First-principles data

[r2SCAN] Mn2FeCoHfZrSi4 in P2, #3: mean distance from Fe to its 4 nearest neighbours = 2.343 Å, mean distance from Co to its 4 nearest neighbours = 2.323 Å